With r²SCAN, we obtain for N on O's site in amorphous In-Ga-Zn oxide (In:Ga:Zn = 1:4:1) (charge -1, as a nitride ion, with N bonded to Ga at 1.93 Å, Ga at 1.96 Å, Ga at 2.08 Å, Ga at 2.13 Å) (remark: a learned potential made the glass) a wavenumber of the highest harmonic normal mode of the defect in a frozen host of 689 1/cm and a QTAIM charge of that N atom of -1.63 e. Calculations on N on O's site in amorphous In2O3 (charge -1, as a nitride ion, with N bonded to In at 2.10 Å, In at 2.12 Å, In at 2.15 Å, In at 2.22 Å) with r²SCAN (remark: a learned potential made the glass) yield a wavenumber of the highest harmonic normal mode of the defect in a frozen host of 630 1/cm and a QTAIM charge of that N atom of -1.53 e. With r²SCAN, we obtain for Cl on O's site in amorphous In-Zn oxide (In:Zn = 1:1) (charge +1, as a chloride ion, with Cl bonded to In at 2.50 Å, In at 2.58 Å, In at 2.86 Å, In at 2.92 Å) (remark: a learned potential made the glass) a wavenumber of the highest harmonic normal mode of the defect in a frozen host of 282 1/cm and a QTAIM charge of that Cl atom of -0.63 e. With r²SCAN, we obtain for a single F-for-O substitution in amorphous-phase Ga2O3 (charge -1, as a fluoride ion, with two electrons trapped near it, with F bonded to Ga at 1.96 Å, Ga at 2.05 Å) (remark: a learned potential made the glass) a wavenumber of the highest harmonic normal mode of the defect in a frozen host of 364 1/cm and a QTAIM charge of that F atom of -0.80 e. Calculations on O at an interstitial site in amorphous In-Ga-Zn oxide (In:Ga:Zn = 3:2:1 at. ratio) (charge -2, as an oxide ion, with O bonded to Ga at 1.80 Å, In at 2.05 Å) with r²SCAN (remark: a learned potential made the glass) yield a wavenumber of the highest harmonic normal mode of the defect in a frozen host of 660 1/cm and a QTAIM charge of that O atom of -1.29 e. With r²SCAN, we obtain for F at an interstitial site in amorphous In-Ga-Zn oxide (In:Ga:Zn = 2:1:1 at. ratio) (Q = -1, fluoride ion, CN = 2, F–Ga/F–In distances 1.99/2.19 Å) (remark: a learned potential made the glass) a wavenumber of the highest harmonic normal mode of the defect in a frozen host of 372 1/cm and a QTAIM charge of that F atom of -0.80 e. With r²SCAN, we obtain for the F-for-O substitution in amorphous In-Ga oxide with 1 In to every 5 Ga (charge -1, as a fluoride ion, with two electrons trapped near it, with F bonded to Ga at 2.04 Å, Ga at 2.08 Å, In at 2.29 Å) (remark: a learned potential made the glass) a wavenumber of the highest harmonic normal mode of the defect in a frozen host of 373 1/cm and a QTAIM charge of that F atom of -0.81 e. Calculations on a substitutional nitrogen impurity (N_O) in amorphous In-Ga-Zn-O of composition In:Ga:Zn = 5:1:3 (net defect charge -1, nitrogen as nitride, bound to zinc at 1.88 Å and to three indium atoms at 2.09, 2.14 and 2.25 Å) with r²SCAN (remark: a learned potential made the glass) yield a wavenumber of the highest harmonic normal mode of the defect in a frozen host of 693 1/cm and a QTAIM charge of that N atom of -1.48 e. With r²SCAN, we obtain for a substitutional fluorine impurity (F_O) in amorphous In-Ga-Zn-O of composition In:Ga:Zn = 1:1:4 (charge +1, as a fluoride ion, with F bonded to Zn at 1.96 Å, Zn at 2.06 Å, Zn at 2.06 Å, In at 2.53 Å) (remark: a learned potential made the glass) a wavenumber of the highest harmonic normal mode of the defect in a frozen host of 393 1/cm and a QTAIM charge of that F atom of -0.80 e. Calculations on Cl on O's site in amorphous InGaZnO4 (cooled at 270 K/ps) (charge -1, as a chloride ion, with two electrons trapped near it, with Cl bonded to Ga at 2.21 Å, Ga at 2.29 Å, In at 2.95 Å) with r²SCAN (remark: a learned potential made the glass) yield a wavenumber of the highest harmonic normal mode of the defect in a frozen host of 355 1/cm and a QTAIM charge of that Cl atom of -0.63 e. With r²SCAN, we obtain for O at an interstitial site in amorphous Ga-Zn oxide (Ga:Zn = 1:1 at. ratio) (charge -2, as an oxide ion, with O bonded to Zn at 1.89 Å, Ga at 1.92 Å, Zn at 1.98 Å, Zn at 2.17 Å) (remark: a learned potential made the glass) a wavenumber of the highest harmonic normal mode of the defect in a frozen host of 692 1/cm and a QTAIM charge of that O atom of -1.29 e. Calculations on Cl on O's site in amorphous In-Ga oxide (In:Ga = 1:2) (charge -1, as a chloride ion, with two electrons trapped near it, with Cl bonded to Ga at 2.26 Å, In at 2.68 Å, In at 2.76 Å) with r²SCAN (remark: a learned potential made the glass; in a larger cell the conduction band may take its electrons) yield a wavenumber of the highest harmonic normal mode of the defect in a frozen host of 280 1/cm and a QTAIM charge of that Cl atom of -0.66 e. Calculations on the F-for-O substitution in amorphous In-Zn oxide with 1 In to every 2 Zn (charge +1, as a fluoride ion, with F bonded to Zn at 2.09 Å, In at 2.20 Å, Zn at 2.45 Å) with r²SCAN (remark: a learned potential made the glass) yield a wavenumber of the highest harmonic normal mode of the defect in a frozen host of 304 1/cm and a QTAIM charge of that F atom of -0.81 e. Calculations on F on O's site in amorphous In-Ga-Zn oxide (In:Ga:Zn = 4:1:1) (charge +1, as a fluoride ion, with F bonded to In at 2.21 Å, In at 2.25 Å, In at 2.54 Å, In at 2.57 Å) with r²SCAN (remark: a learned potential made the glass) yield a wavenumber of the highest harmonic normal mode of the defect in a frozen host of 333 1/cm and a QTAIM charge of that F atom of -0.81 e. With r²SCAN, we obtain for F at an interstitial site in amorphous In-Ga oxide (In:Ga = 2:1 at. ratio) (-1 charge state, F as fluoride coordinated to three In atoms at 2.12, 2.29 and 2.38 Å) (remark: a learned potential made the glass) a wavenumber of the highest harmonic normal mode of the defect in a frozen host of 399 1/cm and a QTAIM charge of that F atom of -0.81 e. With r²SCAN, we obtain for the Cl-for-O substitution in amorphous Ga-Zn oxide with 1 Ga to every 2 Zn (charge -1, as a chloride ion, with two electrons trapped near it, with Cl bonded to Zn at 2.31 Å, Zn at 2.47 Å, Zn at 2.79 Å) (remark: a learned potential made the glass; in a larger cell the conduction band may take its electrons) a wavenumber of the highest harmonic normal mode of the defect in a frozen host of 235 1/cm and a QTAIM charge of that Cl atom of -0.68 e.